Calculated properties

the reaction TiH(NH)F* → TiHF* + NH* on N/Ti-terminated TiN(100)
functional: rev-vdW-DF2
remark: the saddle has no imaginary mode on a rigid slab
Ti-N distance in the transition state (breaking bond): 4.14 Å
net Bader charge on the adsorbate in the transition state: -0.61 e
zero-point correction to the forward barrier: -0.02 eV

reaction Ti(N(CH3)2)2Cl* → Ti(N(CH3)2)Cl* + N(CH3)2* on Al-terminated γ-TiAl(110)
functional: rev-vdW-DF2
Ti-N distance in the transition state (breaking bond): 2.87 Å
magnitude of the transition state's imaginary frequency (rigid slab): 109 cm-1
net Bader charge on the adsorbate in the transition state: -1.35 e
zero-point correction to the forward barrier: -0.06 eV

the reaction Ti(N(CH3)2)3* → Ti(N(CH3)2)2* + N(CH3)2* on Si-terminated C49-TiSi2(021) (axes a < c < b)
functional: rev-vdW-DF2
Ti-N distance in the transition state (breaking bond): 2.74 Å
magnitude of the transition state's imaginary frequency (rigid slab): 50 cm-1
net Bader charge on the adsorbate in the transition state: -0.40 e
zero-point correction to the forward barrier: -0.01 eV

reaction Ti(N(CH3)2)2* → Ti(N(CH3)2)* + N(CH3)2* on Si-terminated TiSi(210) (axes b < c < a)
functional: rev-vdW-DF2
remark: the saddle has no imaginary mode on a rigid slab
Ti-N distance in the transition state (breaking bond): 3.36 Å
net Bader charge on the adsorbate in the transition state: -0.08 e
zero-point correction to the forward barrier: -0.02 eV